Crystal, Space group, Case, Theory, Remark, Substitution energy [eV]
ordered GaAs0.8Sb0.2, "I-4, tetragonal", "Cd(Ga) defect (next to 4 As), 1 in 20", r2SCAN+rVV10, doubtful: it includes the strain energy of another functional's geometry, 0.97
Ga8N5P3, "P3m1, trigonal", "Se(N) defect (site 1 of 5), 1 in 15", r²SCAN, -, 0.68